Simulation summary

## ZrNi2Si2 (I4/mmm)
r2SCAN + Boltzmann transport results
remark: this method missed its lab check
λa at 295 K, electron mean free path from (ρλ)_a/ρph,a: 7.38 nm
electron mean free path in the c direction at 295 K, as the ρλ product over the electron-phonon resistivity: 8.40 nm
current-weighted electron mean free path along the a axis at 295 K: 8.40 nm
current-weighted electron MFP along c at 295 K: 9.27 nm

## Pt2Si (I4/mmm)
RPBE + Boltzmann transport results
remark: the same calculation in r2SCAN missed its lab check
λa at 295 K, electron mean free path from (ρλ)_a/ρph,a: 33.2 nm
electron mean free path in the c direction at 295 K, as the ρλ product over the electron-phonon resistivity: 17.2 nm
current-weighted electron mean free path along the a axis at 295 K: 36.3 nm
current-weighted electron MFP along c at 295 K: 25.5 nm